{"formula": "NiSi2", "sg": "Fm-3m", "case": "Hf migration by the vacancy mechanism, on Ni's site, paired with a vacancy of Ni", "xc": "optB86b-vdW on r2SCAN geometries", "remark": "not checked against measurements; the host rearranges differently round the pair and the lone vacancy; in the lowest pair an atom of Si has filled the Ni vacancy and left its own site empty", "solute–vacancy binding energy (positive = attractive) [eV]": 1.39}
{"formula": "clean β-Ga2O3 (010) surface", "case": "ordered monolayer of C6H6O (R-OH → RO* + H*, R = phenyl, H* on a surface anion), coverage 2.91 molecules nm⁻², 2 per surface cell", "xc": "rev-vdW-DF2", "remark": "this kind of calculation missed its lab check; such changes were mostly too negative", "ΔWF upon coating (vacuum-level offset, band bending not included) [eV]": -1.00}
{"formula": "Si3N4 on Si(001)", "case": "N atom (bonded to 3 Si at 1.76 to 1.86 Å; 5.2 Å from the defect's centre; 0.1 Å into the amorphous Si3N4 from the interface) at interstitial H (charge +1; 0.4 Å into the Si from the interface) in a stack", "xc": "PBEsol ΔSCF on HSE06 geometries", "remark": "atoms' shifts narrowly missed their lab check; one small model of the interface", "ΔBE(N 1s) vs. the interior mean of defect-free amorphous Si3N4 [eV]": -0.08, "ΔE_init(N 1s) relative to the mean binding energy inside defect-free a-Si3N4 [eV]": 0.57, "final-state contribution to the N 1s core-level shift relative to the mean line inside defect-free amorphous Si3N4 [eV]": -0.65}
{"formula": "H-terminated Si0.5Ge0.5(100)-(2×1) with one H per dimer atom", "case": "etch step (*Ge)2(*SiH)Ge• + FNO(g) → (*Ge)2(*SiH)GeF + NO(g) (the dangling bond taking F from FNO), 1.22 nm² slab model", "xc": "rev-vdW-DF2//r2SCAN+rVV10", "remark": "not checked against measurements; one random arrangement of the alloy", "final-state energy relative to the separated reactants (products still adsorbed) [eV]": -1.88}
{"formula": "AbC BaC-stacked SnSSe on ZrSe2, with SnSSe ordered Se-Sn-S from the bottom", "case": "stacking listed bottom to top, anions in uppercase, layers strained to a common in-plane lattice constant", "xc": "rev-vdW-DF2", "remark": "not checked against measurements; sensitive to the choice of valence shells", "ΔE vs. AbC AcB stacking [meV per unit cell]": 19.57, "distance from the top atomic plane of the lower layer to the bottom atomic plane of the upper layer [Å]": 3.108}
{"formula": "zinc blende boron nitride", "case": "Vac(B) center, μ_tot(q = -2) = 1 μB, μ_tot(q = -3) = 0 μB", "xc": "DD-r2SCAN", "remark": "such values missed their lab check", "0 K emission peak width (FWHM) for capture of a CBM electron by the -2 charge state [eV]": 0.69, "free-to-bound emission linewidth at 0 K (hole capture in charge state -3) [eV]": 0.62}
{"formula": "amorphous InGaO_x (In/Ga = 2/1)", "case": "O atom (of those within 4 Å) whose 1s level changes most at an O vacancy holding two H (charge 0)", "xc": "LAK ΔSCF on r2SCAN geometries", "remark": "not checked against measurements; a learned potential made the glass; some sites aren't minima in HSE06; some sites include a lasting rearrangement of the glass", "mean O 1s core-level binding-energy shift over 8 sites (relative to the O mean in the defect-free film) [eV]": -0.09, "lowest of 8 site-resolved oxygen 1s binding-energy shifts, with the oxygen mean in the defect-free film taken as zero [eV]": -0.86, "O 1s chemical shift with respect to the average O 1s binding energy in the defect-free film, highest of 8 sites [eV]": 0.40, "O 1s ΔBE spread (1σ over 8 sites) [eV]": 0.38}
{"formula": "amorphous Nb2O5", "case": "one triplet O2 molecule, at one cell's lowest site, centred 2.36 Å from the nearest atom of the undisturbed glass, closest contact O to O 2.69 Å", "xc": "PBE0-D3(BJ) on r2SCAN+rVV10 geometries", "remark": "not checked against measurements; a learned potential made the glass; the search can miss sites where the gas takes an electron or reacts", "insertion energy (from the gas phase, negative when bound) [eV]": 0.02}
{"formula": "Sn diffusion in bulk Ir", "xc": "DFT-r2SCAN", "remark": "this method missed its lab check", "energy of Sn in the substitutional position above its ground-state configuration there [eV]": 0.00, "energy difference between the substitutional Sn–vacancy pair on Ir sites and the most stable state of Sn there [eV]": 1.21}
{"formula": "amorphous InGaZnO_x (In/Ga/Zn molar ratio 10/1/1)", "case": "In atom (with a share of the trapped electrons; neighbours O at 2.09, 2.13, 2.20 and 2.20 Å; nearest metal In at 2.88 Å; 2.76 Å from the defect) at interstitial H (charge -1; as a hydroxyl; nearest metals In at 2.7 Å, In at 2.8 Å, In at 2.8 Å, In at 3.0 Å and In at 3.0 Å)", "xc": "DFT-r2SCAN", "remark": "not checked against measurements; a learned potential made the glass; metals trap two of the electrons, and in HSE06 such forms are almost never as stable as charge +1; includes a lasting rearrangement of the glass; without the cell's charged background, about 0.2 eV higher per unit of positive charge; with the core hole its sign may differ", "In 1s XPS binding energy shift (initial-state approximation) referenced to the mean of all In sites in the defect-free film [eV]": 0.46, "change in the atom's initial-state In 1s binding energy on introducing the defect [eV]": 0.13}
{"formula": "HZO", "sg": "Pc", "case": "nearest-neighbor La(Zr)–Sc(Hf) pair, polar orthorhombic phase, Hf and Zr in alternate (001) planes, charge -1, spin 1/2, about C1 symmetry, nucleus: O with 1 O at 2.09 Å, 1 Hf at 2.16 Å, 2 Zr at 2.18 to 2.23 Å and 1 Sc at 2.40 Å, 2.09 Å from the atom with the most spin", "xc": "DFT-HSE06", "remark": "this charge is never the stable one", "principal component of A(¹⁷O) with the smallest absolute value [MHz]": -12.4, "¹⁷O HFC principal value Aii (second largest in magnitude) [MHz]": -12.9, "largest-magnitude principal value of the ¹⁷O hyperfine tensor [MHz]": -203, "core-polarization contribution to the ¹⁷O isotropic hyperfine coupling constant [MHz]": 54.4}
{"formula": "4H-silicon carbide", "case": "nearest-neighbor Si(C)–F(i) pair, at a hexagonal (h) C lattice site, total spin moment 0 μB in the +1 charge state and 1 μB in the 0 charge state, a metastable rather than ground state in the +1 charge state", "xc": "DFT-HSE06", "remark": "one charge is never the lowest (negative U); such energies were too low in their lab check", "E_opt (vertical), electron photoionization to the conduction band from charge 0 [eV]": 2.79, "vertical emission energy for recombination of a valence band hole with the defect in charge state 0 [eV]": 0.35}
{"formula": "magnesia", "case": "Os(Mg) center, μ_tot(q = +1) = 1 μB, μ_tot(q = 0) = 0 μB", "xc": "DFT-r2SCAN", "remark": "such values missed their lab check", "reorganisation energy λ for q = +1, starting at the q = 0 equilibrium geometry [eV]": 1.12, "S (q = +1, from the q = 0 geometry)": 14, "effective phonon energy at charge +1, +1/0 configuration coordinate [meV]": 77, "reorganisation energy λ for q = 0, starting at the q = +1 equilibrium geometry [eV]": 1.17, "S (q = 0, from the q = +1 geometry)": 15, "effective phonon energy at charge 0, +1/0 configuration coordinate [meV]": 76}
{"formula": "ZrSiO4", "sg": "I41/amd", "case": "F on O's site next to a vacancy of O, charge 0, spin 1/2, about Cs symmetry, nucleus: O with 1 Si at 1.68 Å and 2 Zr at 2.13 to 2.27 Å, 1.68 Å from the atom with the most spin, mean of 2 alike", "xc": "DD-PBE0 on HSE06 geometries", "remark": "this charge is never the stable one", "a_iso(¹⁷O) [MHz]": -2.33, "electron–nuclear dipolar coupling constant T for ¹⁷O (A∥ = A_iso + 2T) [MHz]": -2.80, "eQV_zz/h at the ¹⁷O nucleus [MHz]": -3.19, "integrated spin magnetization in the atom's Voronoi volume [electrons]": 0.018}
{"formula": "dissociation step *RhCl(PF3)2 → *RhCl(PF3) + *PF3 on O/Rh(211) with 7.9 O atoms per nm² already on the surface", "case": "lateral cell area: 1.78 nm²", "xc": "harmonic transition-state theory on optB88-vdW//rev-vdW-DF2", "remark": "the same calculation in rev-vdW-DF2 missed its lab check on clean surfaces' barriers; the barrier may be far too high, as the path may not begin at the reactant's lowest pose; the layer rearranges into a higher form than its reference, and a lower one may exist; may be too fast, as any rise to the separated fragments isn't counted", "log10 of the reactive sticking probability at 300 °C, assuming no blocking by the layer": 0.0}
{"formula": "amorphous InGaZnO_x (In/Ga/Zn molar ratio 1/4/1)", "case": "Ga atom (bonded to 4 O at 1.84 to 1.92 Å), non-defective cell, melt-quench realization 5", "xc": "LAK on r2SCAN geometries", "remark": "such values missed their lab check; a learned potential made the glass", "C_Q (e²qQ/h) of ⁷¹Ga [MHz]": 23.1}
{"formula": "cubic diamond (carbon)", "case": "nearest-neighbor B(C)–Mg(C) pair, charge +1, C3v symmetry, atom: the defect's B, with 3 C and 1 Mg as neighbours", "xc": "DFT-r2SCAN", "maximum eigenvalue of the atom's 3×3 on-site Hessian block (all other atoms frozen) [eV/Å²]": 40.5, "on-site force constant along the intermediate principal axis (all other atoms fixed) [eV/Å²]": 40.2, "minimum principal value of the onsite force-constant tensor Φii (all other atoms clamped) [eV/Å²]": 34.9}
{"formula": "an extra Na atom in amorphous Ni50Ta50", "case": "relaxed from the largest voids, mean over sites", "xc": "DFT-r2SCAN", "remark": "not checked against measurements; a learned potential made the glass", "dissolution energy relative to bulk Na [eV]": 3.26, "dissolution energy at the saddle point of the lowest-barrier hop, relative to bulk Na [eV]": 5.03}
{"formula": "clean Mo(110)", "case": "band of the antisymmetric Mo-O stretch of O bonded to three Mo (the higher in wavenumber of 2 such; one mode per cell) at the reacting site after the step OMe* → O* + CH3* (earlier: OMe is adsorbed alone), A_cell = 1.1 nm²", "xc": "rev-vdW-DF2", "remark": "not checked against measurements; the product may have lower forms", "integrated IR absorption intensity per cell, polarised along the surface normal [km/mol]": 0.0}
{"formula": "A-type lanthanum(III) oxide", "case": "nearest-neighbor Al(La)–Zr(La) pair, charge 0, spin 1/2, about Cs symmetry, nucleus: O with 1 Zr at 2.05 Å and 3 La at 2.40 to 2.46 Å, 2.05 Å from the atom with the most spin, mean of 2 alike", "xc": "DD-PBE0 on HSE06 geometries", "remark": "this charge is never the stable one", "a_iso(¹⁷O) [MHz]": -2.49, "electron–nuclear dipolar coupling constant T for ¹⁷O (A∥ = A_iso + 2T) [MHz]": -4.41, "eQV_zz/h at the ¹⁷O nucleus [MHz]": -0.56, "integrated spin magnetization in the atom's Voronoi volume [electrons]": 0.062}
{"formula": "the gas-phase abstraction ScBr3 + GeH3 → ScBr2 + GeH3Br", "xc": "ωB97M-V//ωB97X-D3(BJ)", "Eckart κ(T) for the highest transition state at T = 100 °C": 1, "Eckart κ(T) for the highest transition state at T = 200 °C": 1, "Eckart κ(T) for the highest transition state at T = 300 °C": 1, "Eckart κ(T) for the highest transition state at T = 400 °C": 1}
{"formula": "amorphous In-Zn oxide (In:Zn = 5:1)", "case": "O atom (bonded to 3 In; to 4 In without the defect; 2.61 Å from the defect) at an O vacancy holding one H (charge +1; as H on metal; the missing O was bonded to 3 In; nearest metals In at 1.9 Å, In at 2.0 Å, In at 2.1 Å, In at 3.6 Å and In at 3.7 Å)", "xc": "DFT-r2SCAN", "remark": "not checked against measurements; a learned potential made the glass; without the cell's charged background, about 0.2 eV higher per unit of positive charge; with the core hole its sign may differ", "O 1s XPS binding energy shift (initial-state approximation) referenced to the mean of all O sites in the defect-free film [eV]": -0.12, "change in the atom's initial-state O 1s binding energy on introducing the defect [eV]": -0.22}
{"formula": "hafnium diboride", "sg": "P6/mmm", "case": "Rh(Hf) center, chemical potentials bounded by the elemental phases or spontaneous vacancy formation, competing compounds not considered", "xc": "RPBE on r2SCAN geometries", "remark": "not checked against measurements; may not be converged with the cell's size", "Rh impurity formation energy in the Hf-rich limit, referenced to bulk Rh [eV]": 4.47, "Rh impurity formation energy in the B-rich limit, referenced to bulk Rh [eV]": 1.54}
{"formula": "cadmium telluride", "case": "Ag(i) center", "xc": "DD-RSH-CAM", "d_min(Ag–Te), q = +1 [Å]": 2.87}